We ran DFT-r2SCAN on LuMnCo (space group Imma) and found that its total magnetic moment per atom is 1.31 μ_B/atom.
We ran r²SCAN+U on CrTaO₄ (space group P2₁/c) and found that its total magnetic moment per atom is 0.00 μ_B/atom.
We ran DFT-r2SCAN on BiAsO₄ (space group P2₁/m) and found that its total magnetic moment per atom is 0.00 μ_B/atom.
We ran DFT-r2SCAN on FeV₃S₆ (space group P6₃22) and found that its total magnetic moment per atom is 0.00 μ_B/atom.
We ran DFT-PBE on BaAuF (space group P4/nmm) and found that its total magnetic moment per atom is 0.00 μ_B/atom.
We ran r²SCAN+D3 on SiH₂F₂ (space group P2₁/c) and found that its total magnetic moment per atom is 0.00 μ_B/atom.
We ran DFT-r2SCAN on Mn₃BiSb₂ (space group Cmcm) and found that its total magnetic moment per atom is 1.91 μ_B/atom.
We ran r²SCAN+U on MgFeMo₂O₈ (space group C2/m) and found that its total magnetic moment per atom is 0.00 μ_B/atom.